First-principles data

Formula, Symmetry, Method, Formation energy [eV per atom]
Cs3TlBi2, Ibam, r2SCAN+rVV10, -0.4
Rb2Li2CeTe4, "C2/m, #12", r2SCAN+rVV10, -1.3
Pb2I3Cl, "P-3m1, #164", r2SCAN+rVV10, -0.9
BaZnAl2, "R3m, #160", r2SCAN, -0.2
ScMgZn10, "Pmmm, #47", r2SCAN, -0.2
K3AgMnCl6, "R-3c, #167", r2SCAN+U+rVV10, -1.8
RbNaPtH6, "P312, #149", r2SCAN, -0.4
Rh3Pt5, "Cmmm, #65", r2SCAN, 0.0
Li2ScIO6, R3, r2SCAN, -1.9
SrAg(HF2)F4, "P-1, #2", r2SCAN, -2.3
Pb2Nb2O3(SeO3)4, "C2/c, #15", r2SCAN, -1.6
Ba2ScInO6, "Fm-3m, #225", r2SCAN, -2.5
C9H8N2O7S, "P-1, #2", r2SCAN+rVV10, -0.4
Cr2MoSiO6, P1, r2SCAN+U, -2.3
Sc4SiAsS2, "P2/m, #10", r2SCAN, -1.7
hafnium phosphide, "R3m, #160", r2SCAN, -1.4